DFT results

ordered Sc0.75Al0.25N [Pmmm] was studied in HSE06, where its computed widest gap near the Fermi level equals 1.346 eV and its computed gap between filled and empty levels equals 1.346 eV.

Within r2SCAN, Zn-site W (site 3 of 8) in ZnS [P3m1] (1 in every 24 substituted) is found to have a computed widest gap near the Fermi level of 1.795 eV and a computed gap between filled and empty levels of 0.396 eV. Experimentally, undoped ZnS (phase not stated) has a band gap of 3.6 eV (300 K).

Within HSE06, Si-site Pb (site 2 of 2) in SiO2 [P-1] (1 in every 12 substituted) is found to have a computed widest gap near the Fermi level of 4.590 eV and a computed gap between filled and empty levels of 4.590 eV. Experimentally, undoped SiO2 (quartz, P3121) has a band gap of 9.0 eV (approximate).

Within revPBE0, Ag2SbAlTe4 [I-4] is found to have a computed widest gap near the Fermi level of 1.916 eV and a computed gap between filled and empty levels of 1.916 eV.